PtMgPb intermetallic (Imma) / LDA / calculated band-gap energy 0.0 eV
Zn$_4$MgS$_3$Se$_2$ (R3m), +2.4% uniaxial strain parallel to [1$\bar{1}$00] / PBE / calculated band-gap energy 1.3 eV